crystal	space group	system	functional	remark	result
CdZn3Se3Te	Cm, no. 8	uniaxial [001] strain of +1.5%	MACE-MPA-0 (machine-learned potential)	without LO-TO splitting	maximum zone-center phonon frequency (no LO-TO splitting) 183 cm⁻¹
LiTaTe2	P63/mmc	-	DFT (PBEsol)	-	E_f -0.58 eV atom⁻¹
Ca2ScSe3	Immm, no. 71	-	r2SCAN meta-GGA	-	density of electronic states g(E) within roughly 0.2 eV on either side of the Fermi level 0.406 states/eV per atom
InAlB2Sb2P2	Pmm2, no. 25	-	r2SCAN meta-GGA	-	volume per atom 20.0 Å³ per atom
Hf2TaN	Cmmm, no. 65	-	r²SCAN+SOC	-	volume per atom 16.2 Å³ per atom
ScGaAlN3	P3m1	-	r2SCAN meta-GGA	-	lowest optical phonon frequency at Γ (imaginary shown as negative) 141.3 cm⁻¹; average lattice thermal conductivity at 300 K 11.00 W/m·K; phonon thermal conductivity κph in the plane normal to c at 300 K 12.07 W/m·K; κL,c(300 K) 8.849 W/m·K; mean phonon thermal conductivity κph at 300 K, excluding phonon-isotope scattering 11.04 W/m·K
CdGePSb	I212121, no. 24	-	r2SCAN meta-GGA	without LO-TO splitting	maximum zone-center phonon frequency (no LO-TO splitting) 330 cm⁻¹
CdHg2In3Sb3S3	Cm	-	PET-OMAD-S+D3(BJ) (machine-learned potential)	-	S-wave velocity of the polycrystalline material 1.539 km s⁻¹; Debye characteristic temperature from elastic data 168.0 K